Simulation summary

With MS2, we obtain for indium orthoarsenate (#141) a calculated minimum direct band gap of 2.194 eV.
Calculations on HgCdZn₂S₃Se (#38) (biaxial ε_∥ = +2.25%, (100) plane) with LDA yield a calculated minimum direct band gap of 0.415 eV.
Calculations on C40 chromium disilicide (+3% axial strain in the [112̄0] direction) with GW (G0W0@HSE06) yield a calculated minimum direct band gap of 0.981 eV. When unstrained CrSi2 (P6222) is measured, the smallest direct gap is 0.67 eV (optical absorption).
Calculations on Al2PSb (P3m1) with revPBE0 yield a calculated minimum direct band gap of 1.656 eV.